Simulation summary

BaFeNiP2O8 (R3) by CHGNet 0.3.0 (machine-learned potential) => bulk modulus 57 GPa